Simulation summary

Task: estimate the PBEsol with spin–orbit coupling result for CaYPt2 (space group P4/mmm).
Answer: TCR at room temperature 0.34 % per K, electrical resistivity at 77 K 1.8 μΩ cm, 8 nm wire resistivity at room temperature along the best of three axes 14 μΩ cm, current-weighted electron mean free path at room temperature 15 nm, Drude lifetime τ_D at room temperature 17 fs and carrier thermal conductivity at room temperature according to the Wiedemann–Franz law 87 W m⁻¹ K⁻¹

Q: What does DFT (r2SCAN) give for ScCu4Si2 (space group P42/mnm)?
A: The TCR at room temperature is 0.38 % per K, the electrical resistivity at 77 K is 3.3 μΩ cm, the 8 nm wire resistivity at room temperature along the best of three axes is 25 μΩ cm, the current-weighted electron mean free path at room temperature is 7.4 nm, the Drude lifetime τ_D at room temperature is 13 fs and the carrier thermal conductivity at room temperature according to the Wiedemann–Franz law is 30 W m⁻¹ K⁻¹.